DFT results

Compound, System, Method, Remark, Harmonic frequency [cm⁻¹]
α-cristobalite SiO2(101) with a single-silanol density of 4.9 nm⁻², "band of the O-H stretch of OH bonded to Si (one mode per cell) at the reacting site after the step O-HfI3* + NH3 → O-HfI2(NH2)* + HI (earlier: HfI4 binds at O-H and loses I as HI), computational cell 1.6 nm² in area", PBEsol, such values missed their lab check in r2SCAN+rVV10; another conformer than in r2SCAN+rVV10; the product may have lower forms, 3640